Computed values

PbGeCSi (space group P3m1), (112̄0) slab, 5.7 Å thick | PET-OMat-S (machine-learned potential) | surface energy: 0.8 J/m2
rhombohedral lanthanum aluminate (space group R3̄c), (112̄0) slab, 8.0 Å thick | DFT (PBEsol) | surface energy: 1.4 J/m2
lautite (CuAsS), (100) slab, 16.9 Å thick | DFT (PBEsol) | surface energy: 0.5 J/m2
Cd₂PCl (space group R3m), (112̄0) slab, 10.8 Å thick | WC (remark: doubtful: it includes the strain energy of another functional's geometry) | surface energy: 0.3 J/m2
TiTaSi₂ (space group P6̄m2), (112̄0) slab, 4.4 Å thick | DFT (PBEsol) | surface energy: 2.1 J/m2
CdMnTe2 (space group P-3m1), (11-20) surface, 8.3 Å film | revPBE (remark: doubtful: it includes the strain energy of another functional's geometry) | surface energy: -0.1 J/m2
HfTaB₂ (space group P4/mmm), (110) slab, 4.7 Å thick | DFT (r2SCAN) | surface energy: 2.3 J/m2
TiNbAlC (space group P3̄m1), (112̄0) slab, 6.1 Å thick | DFT (r2SCAN) (remark: doubtful: it includes the strain energy of another functional's geometry) | surface energy: 2.6 J/m2
NiAgCu2 (space group I-4m2), (100) surface, 5.5 Å film | DFT (LDA) (remark: doubtful: it includes the strain energy of another functional's geometry) | surface energy: 1.9 J/m2
PtCuO₂ (space group Pmna), (110) slab, 4.9 Å thick | DFT (PBEsol) | surface energy: 1.4 J/m2
CoCu (space group P6̄m2), (112̄0) slab, 4.9 Å thick | PET-OMat-S (machine-learned potential) | surface energy: 2.0 J/m2
KSbS2 (space group C2/c), (001) surface, 8.8 Å film | DFT (PBEsol) | surface energy: 0.2 J/m2
Li4RhH4 (space group I4/m), (001) surface, 6.0 Å film | PET-MAD-S 1.6 (machine-learned potential) | surface energy: 0.7 J/m2
rock-salt zirconium nitride, (001) slab, 11.4 Å thick | WC (remark: doubtful: it includes the strain energy of another functional's geometry) | surface energy: 1.7 J/m2
Ru5Rh2 (space group C2/m), (100) surface, 8.8 Å film | r2SCAN+SOC (remark: doubtful: it includes the strain energy of another functional's geometry) | surface energy: 2.9 J/m2
FeAl (space group Pm-3m), (110) surface, 4.0 Å film | PW91 (remark: doubtful: it includes the strain energy of another functional's geometry) | surface energy: 1.8 J/m2
HfSnO₄ (space group P2/c), (001) slab, 5.3 Å thick | PBE+rVV10L (remark: doubtful: it includes the strain energy of another functional's geometry) | surface energy: 1.4 J/m2
face-centered cubic ruthenium, (001) slab, 15.2 Å thick | EAM (force field) | surface energy: 2.9 J/m2
NaCrSe₂ (space group R3̄m), (112̄0) slab, 7.6 Å thick | DFT (PBE) | surface energy: 0.6 J/m2
Ga₂AlAs₃ (space group Imm2), (100) slab, 10.2 Å thick | rSCAN (remark: doubtful: it includes the strain energy of another functional's geometry) | surface energy: 0.8 J/m2
Mg₂CdO₃ (space group P3̄m1), (101̄0) slab, 8.1 Å thick | PET-OMat-S (machine-learned potential) | surface energy: 2.2 J/m2
Mg₂ZnO₃ (space group P2₁/m), (100) slab, 15.3 Å thick | DFT (r2SCAN) (remark: doubtful: it includes the strain energy of another functional's geometry) | surface energy: 3.0 J/m2
NbPSe (space group Immm), (001) slab, 18.6 Å thick | DFT (LDA) (remark: doubtful: it includes the strain energy of another functional's geometry) | surface energy: 1.3 J/m2
VMoC (space group I4̄m2), (100) slab, 8.3 Å thick | PET-OMAD-S (machine-learned potential) | surface energy: 2.3 J/m2
Fe₂CoCu (space group Pmmm), (110) slab, 4.2 Å thick | SevenNet-l3i5 (machine-learned potential) | surface energy: 1.7 J/m2
cobalt diphosphide (space group P2₁/c), (010) slab, 11.1 Å thick | PET-OMat-S (machine-learned potential) | surface energy: 1.5 J/m2
TaW (space group Cmmm), (100) surface, 8.0 Å film | DFT (PBEsol) | surface energy: 3.7 J/m2
alumina (space group R3̄), (112̄0) slab, 9.7 Å thick | SevenNet-l3i5 (machine-learned potential) | surface energy: 1.6 J/m2; vs expt.: Al2O3 (phase not stated): mean surface energy = 0.905 J/m² (polycrystal)
NbWSi₄ (space group C2/m), (100) slab, 16.1 Å thick | DFT (PBEsol) (remark: doubtful: it includes the strain energy of another functional's geometry) | surface energy: 2.3 J/m2
Zr (space group Fm-3m), (001) surface, 6.7 Å film | DFT (PBEsol) | surface energy: 1.6 J/m2; vs expt.: Zr (α (hcp), P63/mmc): mean surface energy = 1.9 J/m²
NiFe (space group P6̄m2), (112̄0) slab, 8.6 Å thick | DFT (PBEsol) | surface energy: 2.6 J/m2
ordered Hf₀.₅Zr₀.₅N (space group I4₁/amd), (101) slab, 8.1 Å thick | DFT (PBEsol) | surface energy: 2.4 J/m2